Simulation summary

When a C atom (in C6H18HfN3; bonded to 2 H, N and C; one of 2 alike) of the adsorbed product of the step O-Hf(NEtMe)3* + NH3 → O-Hf(NH2)(NEtMe)2* + HNEtMe (earlier: Hf(NEtMe)4 binds at O-H and loses NEtMe as HNEtMe) on α-cristobalite SiO2(101) with 4.9 single silanols per nm² (coverage 0.61 per nm²) is calculated with PBEsol ΔSCF on r2SCAN+rVV10 geometries (remark: its lab check passed, but had no case like this; the product may have lower forms), the core-level C 1s binding energy (from the vacuum level of the adsorbate-free surface, calibrated to one measured line) is 290.66 eV. We ran RPBE ΔSCF on r2SCAN+rVV10 geometries on a C atom (bonded to 3 H and Si; C-Si 1.86 Å; one of 2 alike) of intact adsorbed SiMe3(NEt2) on (2×2)-O/Ru(0001) (0.25 ML, hcp hollow) (θ = 0.99 nm⁻²) (remark: its lab check passed, but had no case like this; the hole is probably overscreened in this small cell) and found that its core-level C 1s binding energy (from the Fermi level, calibrated to one measured line) is 284.35 eV.